Simulation summary

| Formula | Space group | Method | Remark | Energy of mixing from LaRhGa4Si2 and LaRhGa4Ge2 in the P4/mmm structure [meV/atom] |
|---|---|---|---|---|
| Ga4RhLaSiGe | P4mm, #99 | rev-vdW-DF2 | doubtful: it includes the strain energy of another functional's geometry | 3.048 |